Simulation summary

* monoclinic Ga$_{5}$P$_{3}$As$_{2}$ in C2, shear strain of +2.25% between the [010] and [001] directions: HSE06 hybrid DFT computed smallest direct gap 2.047 eV, energy relative to the unstrained cell 2.260 meV/atom, shear stress 1.506 GPa; vs measured: GaP0.6As0.4 (alloy, F-43m): smallest direct gap = 2.16 eV (polycrystal, 1e+17 carriers per cm³, 300 K, electroreflectance)
* Na2TaNbO6 in Imm2: mBEEF (remark: doubtful: it includes the strain energy of another functional's geometry) formation energy -2.8 eV per atom